DFT results

rev-vdW-DF2 run on clean Ir(111) single-crystal surface, ordered monolayer of the thiol C6H5F9S (R-SH → RS* + ½ H2, R = 1H,1H,2H,2H-perfluorohexyl), molecular coverage 2.24 nm⁻², 1 per periodic cell (remark: this kind of calculation missed its lab check; such changes were mostly too negative) finished: Φ_coated − Φ_uncoated = -0.49 eV